DFT results

r²SCAN gives interstitial H in a-InGaZnO4 cooled at a rate of 270 K ps⁻¹ (168-atom supercell, sample 6, EF at the CBM, referenced to ½H2) (remark: a learned potential made the glass; the activation energy is too high, to judge by measurements) a formation plus migration energy for long-range diffusion, from the lowest-energy site, charge state +1 of 0.00 eV.